Simulation summary

- Mn$_{3}$Li$_{2}$I$_{8}$ (R$\bar{3}$m): r²SCAN+U+rVV10 cell volume per atom 34 A^3/atom
- Rb<sub>2</sub>KV<sub>2</sub>F<sub>7</sub> (I4/mmm): r²SCAN+U cell volume per atom 16 A^3/atom